pristine cobalt (0001) substrate, C atom (in CH3; bonded to 3 H, and to 3 Co of the surface) of the adsorbed product of the step InMe3 → InMe2* + Me*, coverage 1.19 per nm² / r2SCAN on r2SCAN+rVV10 geometries (remark: the product may have lower forms) / Bader charge of C (ground state): -0.49 e / Bader charge of C (with the core hole, counting its charge): -1.23 e / adsorbate's gain of Bader electrons with the core hole (which overstates the charge transfer): 0.67
Ru(0001)-(2×2) with 0.25 ML of O in hcp sites, C atom (bonded to 3 H and C; C-C 1.53 Å; one of 3 alike) of intact adsorbed Hf(NEtMe)4, coverage 0.57 per nm² / r2SCAN on r2SCAN+rVV10 geometries / Bader charge of C (ground state): -0.03 e / range of the initial-state C 1s shifts over the like atoms (highest less lowest): 0.16 eV